Calculated properties

Formula  Space group  System  Functional  Remark  Result
ruthenium monoaluminide  Pm-3m, no. 221  v_{Ru}–C_{i} pair  DFT-r2SCAN  not checked against measurements  formation energy relative to that of C's most stable site (extreme Ru-rich limit, where a native defect costs no energy) 1.99 eV; formation energy relative to that of C's most stable site (extreme Al-rich limit, where a native defect costs no energy) 1.04 eV; formation energy relative to that of C's most stable site (chemical potentials midway between their two extremes) 1.52 eV
OH adsorbed on Mo(110) with a precoverage of 7.1 CO nm⁻²  -  1.12 nm² of surface per periodic cell  RPBE//rev-vdW-DF2  the same calculation in rev-vdW-DF2 missed its lab check on clean surfaces  formation energy (against H2O(g) and H2(g)) -0.83 eV; change in adsorption energy from the clean surface (positive if weaker) 0.05 eV
titanium  P6_3/mmc, no. 194  freestanding 1.16 nm thick membrane with (0001) surface orientation, made, 5-layer slab at 300 K, current in the [11-20] direction, from site projections within atomic spheres  DFT-r2SCAN  magnetic here, unlike the bulk, perhaps spuriously; functionals differ widely on its moments  share of the ballistic conductance (layer 1 from the top) 21.0 %; share of the ballistic conductance (layer 2 from the top) 17.6 %; share of the ballistic conductance (layer 3 from the top) 22.8 %
In-Zn-O in the amorphous phase (In:Zn at. ratio 1:2)  -  Zn atom (with a share of the trapped electrons; neighbours O at 1.95, 1.99 and 2.08 Å; nearest metal Zn at 2.48 Å; 1.68 Å from the defect) at an O vacancy (charge 0; the missing O was bonded to 4 Zn; nearest metals Zn at 1.6 Å, Zn at 1.7 Å, Zn at 1.8 Å, Zn at 2.4 Å and Zn at 3.4 Å)  HSE06 on r²SCAN geometries  such values missed their lab check; a learned potential made the glass; the sign means little, as η is near 1  quadrupole coupling C_Q of ⁶⁷Zn 17.1 MHz; field-gradient asymmetry η 0.95
N2 on the pristine bixbyite In2O3 (111) surface  -  not dissociated, surface concentration 0.56E14 cm-2  RPBE-D3//r²SCAN+rVV10  -  adsorption energy (negative if bound) -0.18 eV
metallic rhodium  Fm-3m, no. 225  Cu_Rh + N_i defect complex, cell with 108 lattice sites, defect–defect distance 4.26 Å, 1 bridging host atom, N 6-fold coordinated to Rh  PBEsol on rescaled r²SCAN geometries  not checked against measurements  binding energy (positive if they attract) 0.035 eV
gas-phase dissociative ionization e⁻ + InMe2(nBu) → InMe2 + nBu⁺ (rearranged) + 2 e⁻  -  -  CCSD(T)//ωB97X-D3(BJ)  not checked against measurements  thermochemical threshold energy at 0 K 9.74 eV
P-substituted GaN (P63mc, N-site dopant fraction 1.39%, dopant density 6.1×10²⁰ cm⁻³)  -  neutral dopants in a periodic supercell, undoped r2SCAN lattice parameters, without SOC  DFT-r2SCAN  not checked against measurements  band velocity relative to the undoped band's (corrected for the array's band folding, conduction band, at the level that one electron per dopant would reach) 0.99; spectral weight kept by the unfolded band (conduction band, at the level that one electron per dopant would reach) 98 %; share of the band on P (conduction band, at the level that one electron per dopant would reach) 0.5 %; share of the band on the replaced atom before doping (conduction band, at the level that one electron per dopant would reach) 0.9 %
Mg substituting for Cu at the (112)[1-10] symmetric tilt grain boundary in θ-CuAl2  -  1.21 solute atoms per nm²  DFT-r2SCAN  not checked against measurements; may include another fault beside the boundary; a lower structure may exist  segregation energy from the same sort of site in bulk CuAl2 (negative if bound) (most stable site) -1.01 eV
HfF4(-111)  -  reaction Hf(OCH3)4* → Hf vacancy + Hf(OCH3)4(g) at a top Hf atom (originally bonded to 6 F), 1.78 nm² cell  RPBE//r²SCAN+rVV10  not checked against measurements; a state may be metastable  desorption energy of the etch product 0.99 eV
(2×1) reconstruction of clean Ge(001)  -  band of the antisymmetric Si-Cl stretch of Cl bonded to Si (mixed with the bend of GeH bonded to three Ge; 2 modes per cell) at the reacting site after the step SiH2Cl2(g) → SiHCl2* + H* (at the two atoms of one dimer (bare Ge and bare Ge)), cell covering 2.6 square nanometres  r²SCAN+rVV10  the product may have lower forms  harmonic wavenumber (intensity-weighted mean) 561 cm-1; harmonic wavenumber with D in place of H 453 cm-1
hydroxylated m-HfO2(001), OH_br density = 7.6 nm⁻² (br = bridging)  -  reaction O-H* + AlCl3 → O-AlCl2* + HCl (first ligand exchange), cell cross-section 1.06 nm² parallel to the surface  transition-state theory on r²SCAN+rVV10  this method missed its lab check on barriers  log10 of the rate constant of crossing the barrier in s⁻¹ (from the adsorbed state, 100 °C) 1.3; log10 of the rate constant of crossing the barrier in s⁻¹ (from the adsorbed state, 200 °C) 3.7; log10 of the rate constant of crossing the barrier in s⁻¹ (from the adsorbed state, 300 °C) 5.2; log10 of the rate constant of crossing the barrier in s⁻¹ (from the adsorbed state, 400 °C) 6.3
CCH2CH2CCCHCHC* → CCH2CH2C* + CCHCHC* on Ir(111) precovered with 3.9 N atoms/nm²  -  1.03 nm² of surface per periodic cell  rev-vdW-DF2  -  C-C distance in the transition state (breaking bond) 1.95 Å; magnitude of the transition state's imaginary frequency (rigid slab) 568 cm-1; net Bader charge on the adsorbate in the transition state -0.83 e; zero-point correction to the forward barrier -0.08 eV
individual ruthenium adatom on a two-monolayer pseudomorphic zinc film on Cu(100)  -  -  RPBE  not checked against measurements; the search for paths was incomplete; a lower site may have been missed; the adatom is metastable, as it's lower once it enters or rearranges the surface; it may sink or react before it hops; the adatom is partly embedded, or the surface buckles under it; probably depends on the cell's size; the added element's arrangement is assumed  hopping diffusion barrier in the easiest direction 0.505 eV
the reaction CO* → C* + O* on Si/Ti-terminated Ti5Si3(0001)  -  -  r²SCAN+rVV10//rev-vdW-DF2  not checked against measurements; run without spin, with rev-vdW-DF2's change with spin added; the program warned about an electronic state; an adsorbed atom has sunk below the surface  reaction energy (each species adsorbed separately) -5.23 eV
F/O/W(110) (3.5 F nm⁻² adsorbed after ½ ML O in threefold hollows with 2×1 order)  -  reaction F(g) → F(surface), simulation cell with a 1.13 nm² cross-section parallel to the surface  r²SCAN+rVV10  this method missed its lab check  mean reaction energy (from zero up to this coverage) -4.94 eV
Al2SiO5/GaN(0001) interface  -  added Si atom (bonded to 3 N at 1.70 to 1.71 Å; 1.4 Å into the GaN from the interface at the Ga face (0001) of GaN) at a Ga dangling bond (backed by three N) with Si in place of the Ga (charge +2; 1.4 Å into the GaN from the interface at the Ga face (0001) of GaN) in a stack  r²SCAN ΔSCF on HSE06 geometries  atoms' shifts narrowly missed their lab check; one small model of the interface; the frozen core made Si's shifts 12% too large in test molecules; includes this model's interface dipole  core-level Si 2p binding-energy shift (relative to the mean line inside the amorphous Al2SiO5 without the defect) 1.04 eV
shorted thin-film capacitor of wurtzite-structured Al0.67Sc0.33N(0001) with Ti-terminated TiN(111) as top and bottom electrodes  -  8 cation planes thick, ordered alloy with zigzag chains of the rarer cation, rock-salt TiN strained to fit the film, single domain, with In in place of all the outermost cations at its top interface, at the top electrode  r²SCAN+rVV10  this method missed its lab check; the electrode is strained by up to 5.6%; an interface reacted; includes any change in the interface's bonding  change in the electron barrier on polarization switching (pointing away from the electrode minus toward it) 0.78 eV; effective screening length 0.032 Å
titanium monoaluminide  P4/mmm, no. 123  freestanding 2.31 nm thick membrane with (111) surface orientation, made, 10-atomic-layer film, indexed in the four-atom cell setting  DFT-r2SCAN  a lower magnetic state may have been missed; magnetic here, unlike the bulk, perhaps spuriously; functionals differ widely on its moments  density of states at the Fermi level 0.678 states/(eV atom)
beta-trisilicon tetranitride  -  point defect Rh_{i}, charge +1, spin 1, about S6 symmetry, nucleus: Rh with 6 N at 2.46 Å and 6 Si at 2.81 Å, part of the defect and with the most spin  DD-PBE0 on HSE06 geometries  -  net spin on the atom (in its Voronoi cell) 1.641 electrons
AlP  F-43m  Zn on Al's site at the P core of the 30° Shockley partial, Burgers vector 1/6⟨112⟩, line along ⟨110⟩, glide plane (111), core structure: glide set, with its core atoms paired along the line, one defect per 15.5 Å of line  DFT-r2SCAN  this method missed its lab check in Si; the clean dislocation would itself be charged; includes the potential of a charged line, which depends on the cell  binding energy to the dislocation (positive if they attract, charge -1) 0.42 eV
aqueous In-O scission with the HF/H3O⁺ pair as the etchant (InCl2(H2O)-OIn(OH)2(H2O) cluster for In2O3)  -  3 extra explicit H2O, [preassociated etchant] = 1 M, via initial coordination of the entering group to the metal  ωB97M-V/SMD//B3LYP-D4  this method missed its lab check; a structure keeps a stray imaginary mode; includes the metal's uptake of water; the metal may hold too few waters; forms with a further bridge, which can be much lower, were left out  electronic energy of the reactant complex relative to the separated reactants -211.3 kJ/mol
gaseous RhI  -  name: rhodium monoiodide  binary-encounter-Bethe (BEB) theory on G0W0 levels//ωB97X-D3(BJ)  not checked against measurements  total electron-impact ionization cross section at 70 eV 12.6 Å²; total electron-impact ionization cross section at 100 eV 11.9 Å²; total electron-impact ionization cross section at 200 eV 9.14 Å²; total electron-impact ionization cross section at 500 eV 5.28 Å²; total electron-impact ionization cross section at 1000 eV 3.18 Å²
V_Si + 4 H near the HfO2/Si(001) interface  -  3.1 Å beneath the top (001) surface of Si in contact with HfO2, interface 1  DFT-HSE06  one site in one model; not checked against measurements  binding energy (positive if bound) relative to 4 separate atoms of interstitial H 7.9 Å into the Si (Fermi level at the CBM of Si) 7.62 eV